{"formula": "YZrNi8B2", "sg": "P6/mmm", "xc": "r2SCAN", "heat of formation [eV/atom]": -0.5}
{"formula": "Ag2Zn3Al", "sg": "C2/m, monoclinic", "xc": "r2SCAN", "heat of formation [eV/atom]": 0.0}
{"formula": "CoI2·2H2O", "sg": "P-1, triclinic", "xc": "r²SCAN+U+rVV10", "heat of formation [eV/atom]": -0.8}
{"formula": "YRh3P2", "sg": "C2/m", "xc": "r2SCAN", "heat of formation [eV/atom]": -1.2}
{"formula": "AgMnAuO4", "sg": "Imma, orthorhombic", "xc": "r²SCAN+U", "heat of formation [eV/atom]": -0.8}
{"formula": "C14H14CuN8O12", "sg": "P-1, triclinic", "xc": "r²SCAN+rVV10", "heat of formation [eV/atom]": -0.3}
{"formula": "Ra2PmSbO6", "sg": "Fm-3m, cubic", "xc": "r2SCAN", "heat of formation [eV/atom]": -2.8}
{"formula": "Na4U3RuN8", "sg": "R-3m, rhombohedral", "xc": "r2SCAN", "heat of formation [eV/atom]": -0.9}
{"formula": "PuH2I3", "sg": "P-1", "xc": "r²SCAN+rVV10", "heat of formation [eV/atom]": -0.9}
{"formula": "Ba2Pt4SnGe3", "sg": "P-4m2, tetragonal", "xc": "r2SCAN", "heat of formation [eV/atom]": -0.8}
{"formula": "HfZr3N", "sg": "Cm", "xc": "r2SCAN", "heat of formation [eV/atom]": -0.8}
{"formula": "Mn5Ga3Ge2", "sg": "Cmcm", "xc": "r2SCAN", "heat of formation [eV/atom]": -0.1}
{"formula": "AgCu(BF4)2", "sg": "P-3m1", "xc": "r2SCAN", "heat of formation [eV/atom]": -2.4}
{"formula": "LaC8", "sg": "P6/mmm, hexagonal", "xc": "r2SCAN", "heat of formation [eV/atom]": -0.1}
{"formula": "ZnCr2PaO8", "sg": "F222", "xc": "r²SCAN+U", "heat of formation [eV/atom]": -2.3}
{"formula": "C16H8O8Th", "sg": "C2/c, monoclinic", "xc": "r²SCAN+rVV10", "heat of formation [eV/atom]": -0.7}